First-principles data

Si(100)-(2×1):H (one H on each dimer atom) after adsorbing 5.1 HCl per nm², cell area 1.18 nm² / r²SCAN+rVV10 (remark: a rebuilt layer, which a real surface needn't reach; from a provisional projection) / mean ICOHP per H–Si bond, added H with 1 Si neighbours: -6.06 eV / mean H-Si bond order (ICOBI) for added H bonded to 1 Si: 0.93